Simulation summary

| Compound | Space group | Method | Result |
|---|---|---|---|
| chalcopyrite BeGeN2 | - | r2SCAN | bulk elastic modulus 209 GPa |
| intermetallic Nb3GaAl8 | Immm | PBEsol, from the Fermi surface | directionally averaged Drude plasma energy 1.81 eV |